TlICl (I4/mmm, tetragonal) by r²SCAN+rVV10, harmonic -> frequency of the lowest-lying optic mode at the Brillouin-zone centre (r²SCAN, imaginary taken as negative) 24 cm-1, highest zone-centre mode frequency from r²SCAN, neglecting LO–TO splitting 188 cm-1, min. cell-doubling phonon freq. (r2SCAN, imaginary as negative) 5 cm-1, frequency of the most unstable phonon mode from r2SCAN (negative, or 0 if all modes are stable) 0 cm-1, highest phonon frequency calculated with r2SCAN 204 cm-1, mean vibrational frequency from the r²SCAN functional 78 cm-1
Au11Pd4K3 (P6/mmm, hexagonal), at: L by r²SCAN, harmonic -> frequency of the lowest-lying optic mode at the Brillouin-zone centre (r²SCAN, imaginary taken as negative) 41 cm-1, highest zone-centre mode frequency from r²SCAN, neglecting LO–TO splitting 206 cm-1, min. cell-doubling phonon freq. (r2SCAN, imaginary as negative) 15 cm-1, frequency of the most unstable phonon mode from r2SCAN (negative, or 0 if all modes are stable) 0 cm-1, highest phonon frequency calculated with r2SCAN 207 cm-1, mean vibrational frequency from the r²SCAN functional 103 cm-1
Sn17Pd17Hf16Li4 (I-4, tetragonal), element: Sn by r²SCAN, harmonic -> frequency of the lowest-lying optic mode at the Brillouin-zone centre (r²SCAN, imaginary taken as negative) 59 cm-1, highest zone-centre mode frequency from r²SCAN, neglecting LO–TO splitting 460 cm-1, min. cell-doubling phonon freq. (r2SCAN, imaginary as negative) 31 cm-1, frequency of the most unstable phonon mode from r2SCAN (negative, or 0 if all modes are stable) 0 cm-1, highest phonon frequency calculated with r2SCAN 462 cm-1, mean vibrational frequency from the r²SCAN functional 154 cm-1
VNaO3 (R-3, rhombohedral) by r²SCAN, harmonic -> frequency of the lowest-lying optic mode at the Brillouin-zone centre (r²SCAN, imaginary taken as negative) 179 cm-1, highest zone-centre mode frequency from r²SCAN, neglecting LO–TO splitting 850 cm-1, min. cell-doubling phonon freq. (r2SCAN, imaginary as negative) 73 cm-1, frequency of the most unstable phonon mode from r2SCAN (negative, or 0 if all modes are stable) -67 cm-1, highest phonon frequency calculated with r2SCAN 884 cm-1
L21 AlHfPd2 by r²SCAN, harmonic -> frequency of the lowest-lying optic mode at the Brillouin-zone centre (r²SCAN, imaginary taken as negative) 74 cm-1, highest zone-centre mode frequency from r²SCAN, neglecting LO–TO splitting 238 cm-1, min. cell-doubling phonon freq. (r2SCAN, imaginary as negative) 36 cm-1, frequency of the most unstable phonon mode from r2SCAN (negative, or 0 if all modes are stable) 0 cm-1, highest phonon frequency calculated with r2SCAN 266 cm-1, mean vibrational frequency from the r²SCAN functional 134 cm-1
Ta3AsTe3 (P63/m, hexagonal), element: Te by r²SCAN, harmonic -> frequency of the lowest-lying optic mode at the Brillouin-zone centre (r²SCAN, imaginary taken as negative) 48 cm-1, highest zone-centre mode frequency from r²SCAN, neglecting LO–TO splitting 238 cm-1, min. cell-doubling phonon freq. (r2SCAN, imaginary as negative) 26 cm-1, frequency of the most unstable phonon mode from r2SCAN (negative, or 0 if all modes are stable) 0 cm-1, highest phonon frequency calculated with r2SCAN 258 cm-1, mean vibrational frequency from the r²SCAN functional 140 cm-1
Hg2MgLi (P4/mmm, tetragonal) by r²SCAN, harmonic -> frequency of the lowest-lying optic mode at the Brillouin-zone centre (r²SCAN, imaginary taken as negative) 49 cm-1, highest zone-centre mode frequency from r²SCAN, neglecting LO–TO splitting 280 cm-1, min. cell-doubling phonon freq. (r2SCAN, imaginary as negative) 30 cm-1, frequency of the most unstable phonon mode from r2SCAN (negative, or 0 if all modes are stable) 0 cm-1, highest phonon frequency calculated with r2SCAN 303 cm-1, mean vibrational frequency from the r²SCAN functional 143 cm-1
LuBe2Si2 (I4/mmm) by r²SCAN, harmonic -> frequency of the lowest-lying optic mode at the Brillouin-zone centre (r²SCAN, imaginary taken as negative) 71 cm-1, highest zone-centre mode frequency from r²SCAN, neglecting LO–TO splitting 492 cm-1, min. cell-doubling phonon freq. (r2SCAN, imaginary as negative) -53 cm-1, frequency of the most unstable phonon mode from r2SCAN (negative, or 0 if all modes are stable) -62 cm-1, highest phonon frequency calculated with r2SCAN 506 cm-1